Simulation summary

formula, symmetry, case, method, remark, calculated max. energy gap near E_F [eV], calculated HOMO-LUMO energy gap ΔE_HL [eV]
Ba₃Cr₂S₆, R3̄c, "Sr substitutional on Ba, 1 out of 12", AM05, not the ground state, 0.554, 0.554